Simulation summary

formula  functional  remark  harmonic free energy of adsorption at 10 Pa (200 °C) [eV]  harmonic free energy of adsorption at 10 Pa (300 °C) [eV]  harmonic free energy of adsorption at 10 Pa (400 °C) [eV]
CH₃CHCH₂ adsorbed on θ-CuAl₂(101) (Al/Cu-terminated)  optB88-vdW//rev-vdW-DF2  the same calculation in rev-vdW-DF2 missed its lab check on binding energies  0.80  1.06  1.33
adsorbed Al(C₂H₅)₂Cl on Al-terminated NiAl(100)  rev-vdW-DF2  this method missed its lab check on binding energies; some starts fell apart, so it may be short-lived  -0.73  -0.46  -0.19
CHCCHCHCCH adsorbed on Rh(100)  optB88-vdW//rev-vdW-DF2  the same calculation in rev-vdW-DF2 missed its lab check on binding energies  -4.71  -4.37  -4.03
SiHF3 adsorbed on Co/Si-terminated CoSi2(110)  rev-vdW-DF2  this method missed its lab check on binding energies  0.88  1.09  1.30
Al(CH₃)Cl₂ on the Al/Cu-terminated η2-CuAl(001) surface, with a the longest and b the shortest cell axis  optB88-vdW//rev-vdW-DF2  the same calculation in rev-vdW-DF2 missed its lab check on binding energies  -0.79  -0.52  -0.26
NH₃ adsorbed on the Al/Ru termination of RuAl(110)  RPBE//rev-vdW-DF2  the same calculation in rev-vdW-DF2 missed its lab check on binding energies  0.50  0.71  0.92
CH₃C(CH₂)NH₂ on the Ni/Si-terminated NiSi(010) surface (b < a < c setting)  rev-vdW-DF2  this method missed its lab check on binding energies  -0.91  -0.60  -0.30
surface-bound cyclo-C(CH₃)(SiH₃)CHCHCHCH on Si-terminated, (210)-oriented HfSi (unit cell with b < c < a)  rev-vdW-DF2  this method missed its lab check on binding energies  -0.58  -0.28  0.01